Compound & Space group & Functional & Result \\
\hline
Sc3HfO & P4/mmm & r2SCAN+rVV10 & E_form -1.18 eV atom⁻¹ \\
chalcopyrite BeGeAs2 & - & strained cells' levels (r2SCAN, without spin-orbit coupling) & hole deformation potential 2.2 eV \\